Calculated properties

- Si(100)-(2×1):H with H–Si–Si–H dimers, N atom (in C6H18N3Sn; bonded to 2 C and Sn; one of 3 alike) of reacted Sn(NMe2)4 (split into C6H18N3Sn (on Si) and C2H6N (on Si)), adsorbed at a surface density of 0.85 × 10¹⁴ per cm²: r2SCAN ΔSCF on r2SCAN+rVV10 geometries (remark: its lab check passed, but had no case like this; other products may be lower) BE(N 1s) relative to E_vac of the surface prior to adsorption (single-line experimental calibration) 402.29 eV
- gaseous tert-butylamine (tBuNH2), N atom (bonded to 2 H and C), gas phase, single molecule: r2SCAN ΔSCF on r2SCAN+rVV10 geometries vacuum-referenced N 1s core-level binding energy calibrated against one experimental peak 404.53 eV, N 1s core-level shift with respect to N bound to 3 H atoms in gaseous NH₃ -0.99 eV, N 1s BE shift, initial-state part (reference: N bonded to 3 H in gas-phase NH₃) -0.08 eV, core-hole screening part of the N 1s CLS relative to N coordinated to 3 H in an isolated NH₃ molecule -0.91 eV
- bare (0001) β-Si₃N₄, surface N atom (bonded to H and 2 Si; 0.4 Å below the adsorbate-free surface's top heavy atom) beside reacted SiMe3(NMe2) (split into C4H11NSi (on N and Si), H (on N) and CH3 (on Si)), adsorbed at a surface density of 0.67 × 10¹⁴ per cm²: PBEsol ΔSCF on r2SCAN+rVV10 geometries (remark: its lab check passed, but had no case like this; the surface is metastable, as it has a lower form; other products may be lower) BE(N 1s) relative to E_vac of the surface prior to adsorption (single-line experimental calibration) 403.84 eV, N 1s binding energy shift relative to the substrate peak 1.03 eV
- clean (100) surface of TiN, surface N atom (bonded to 5 Ti, and to Al of the adsorbate; 0.1 Å above the adsorbate-free surface's top heavy atom) beside intact adsorbed AlMe3, adsorbed at a surface density of 0.86 × 10¹⁴ per cm²: PBEsol ΔSCF on r2SCAN+rVV10 geometries (remark: its lab check passed, but had no case like this) N 1s XPS peak position on a Fermi-referenced binding-energy scale calibrated with one measured line 397.33 eV, N 1s binding energy shift relative to the substrate peak -0.10 eV